When GaHf₂Sb₃ [P-4m2] (at 3 GPa) is calculated with GGA-PBEsol (remark: without LO-TO splitting), the highest zone-center phonon frequency is 213 cm⁻¹.
When TiCo3Al2 [P4/mmm] is calculated with r2SCAN meta-GGA (remark: doubtful; without LO-TO splitting), the highest zone-center phonon frequency is 387 cm⁻¹.
We ran PET-OMat-S (machine-learned potential) on AuPdTi₂ [Fm-3m] (remark: without LO-TO splitting) and found that its highest zone-center phonon frequency is 193 cm⁻¹.
When Zn₃CdSe₃Te [Pmm2] (+1.2% uniaxial strain along [010]) is calculated with PET-OMat-S (machine-learned potential) (remark: without LO-TO splitting), the highest zone-center phonon frequency is 209 cm⁻¹.
We ran MACE-MPA-0 (machine-learned potential) on KRuO3 [P21/m] (remark: without LO-TO splitting) and found that its highest zone-center phonon frequency is 766 cm⁻¹.
We ran GGA-PBEsol on AgBa₂As [Fm-3m] (remark: without LO-TO splitting) and found that its highest zone-center phonon frequency is 100 cm⁻¹.
We ran GGA-PBEsol on Ni₅Hf [Cmmm] (remark: without LO-TO splitting) and found that its highest zone-center phonon frequency is 269 cm⁻¹.
When Pd₃Ca₂Si [R-3m] (+1% biaxial strain in the (11-20) plane) is calculated with PET-OMat-S (machine-learned potential) (remark: without LO-TO splitting), the highest zone-center phonon frequency is 248 cm⁻¹.
When Cu₂MgGeTeSe₃ [Cm] is calculated with r2SCAN meta-GGA (remark: without LO-TO splitting), the highest zone-center phonon frequency is 285 cm⁻¹.
We ran r2SCAN meta-GGA on Al₂Co₂Si [P-3m1] (+2% uniaxial strain along [0001]) (remark: without LO-TO splitting) and found that its highest zone-center phonon frequency is 391 cm⁻¹.
When SnLiCa [I4/mmm] (on the lattice of CaLiBi) is calculated with PET-OMAD-S (machine-learned potential) (remark: without LO-TO splitting), the highest zone-center phonon frequency is 336 cm⁻¹.
When Co₃Hf₅ [P4/mmm] is calculated with SevenNet-0 (machine-learned potential) (remark: without LO-TO splitting), the highest zone-center phonon frequency is 121 cm⁻¹.
We ran vdW-DF-C09 on LuHBr₂ [P6₃/mmc] (remark: without LO-TO splitting) and found that its highest zone-center phonon frequency is 1214 cm⁻¹.
We ran SOGGA on Cd₄MgAgLa [P4/mmm] (remark: without LO-TO splitting) and found that its highest zone-center phonon frequency is 200 cm⁻¹.
We ran r2SCAN meta-GGA on Nb₆C₂ON₃ [Cm] (+1.2% biaxial strain in the (001) plane) (remark: without LO-TO splitting) and found that its highest zone-center phonon frequency is 700 cm⁻¹.
We ran r2SCAN meta-GGA on AgLuSrSe₃ [Cmcm] (remark: without LO-TO splitting) and found that its highest zone-center phonon frequency is 189 cm⁻¹.
We ran GGA-PBEsol on GaAlTa₈Ge₂ [P422] (-1.2% biaxial strain in the (001) plane) (remark: without LO-TO splitting) and found that its highest zone-center phonon frequency is 415 cm⁻¹.
We ran GGA-PBEsol on SnPtYLi [F-43m] (remark: without LO-TO splitting) and found that its highest zone-center phonon frequency is 333 cm⁻¹.
We ran SevenNet-l3i5 (machine-learned potential) on NiPtCo₂Cu₂ [P4/mmm] (-1% biaxial strain in the (001) plane) (remark: without LO-TO splitting) and found that its highest zone-center phonon frequency is 305 cm⁻¹.
We ran MACE-MPA-0 (machine-learned potential) on SnAgTi [P6₃/mmc] (remark: without LO-TO splitting) and found that its highest zone-center phonon frequency is 187 cm⁻¹.
We ran GGA-PBEsol on ZnPbS₂ [Pmn2₁] (remark: without LO-TO splitting) and found that its highest zone-center phonon frequency is 335 cm⁻¹.
We ran r2SCAN meta-GGA on CsAcF4 [P4/mmm] (+3% uniaxial strain along [001], other dimensions held) (remark: without LO-TO splitting) and found that its highest zone-center phonon frequency is 340 cm⁻¹.
When WHfLi₂O₆ [R-3] is calculated with PET-OMAD-S (machine-learned potential) (remark: without LO-TO splitting), the highest zone-center phonon frequency is 881 cm⁻¹.
When PbGeSi6 [R3m] is calculated with r2SCAN meta-GGA (remark: without LO-TO splitting), the highest zone-center phonon frequency is 473 cm⁻¹.
We ran r2SCAN meta-GGA on Zn₂MgTe₃ [P3m1] (remark: without LO-TO splitting) and found that its highest zone-center phonon frequency is 277 cm⁻¹.
We ran HSE06 hybrid DFT on CaAg2Ga3 [P6/mmm] (remark: without LO-TO splitting) and found that its highest zone-center phonon frequency is 218 cm⁻¹.
We ran SevenNet-0+D3(BJ) (machine-learned potential) on Cu₂ScYO₂S₂ [P4mm] (remark: without LO-TO splitting) and found that its highest zone-center phonon frequency is 546 cm⁻¹.
We ran MACE-MPA-0 (machine-learned potential) on corundum vanadium sesquioxide (-3% biaxial strain in the (10-10) plane, other dimensions held) (remark: without LO-TO splitting) and found that its highest zone-center phonon frequency is 722 cm⁻¹.
We ran MACE-MPA-0 (machine-learned potential) on B19 PtV (-1.6% uniaxial strain along [010]) (remark: without LO-TO splitting) and found that its highest zone-center phonon frequency is 221 cm⁻¹.
When AlTa₅ [Cmmm] is calculated with SevenNet-l3i5 (machine-learned potential) (remark: doubtful: it relaxed to a cell whose proportions differ from the given one's by over 8%; without LO-TO splitting), the highest zone-center phonon frequency is 315 cm⁻¹.
We ran GGA-PBEsol on BaY2O4 [Cmcm] (remark: without LO-TO splitting) and found that its highest zone-center phonon frequency is 576 cm⁻¹.
When La2Ge2Se [R-3m] is calculated with PET-OMat-S (machine-learned potential) (remark: without LO-TO splitting), the highest zone-center phonon frequency is 199 cm⁻¹.